Calculated properties

We ran PBEsol on rhombohedral V3W(40-41) (R-3m) and found that its work function is 3.95 eV.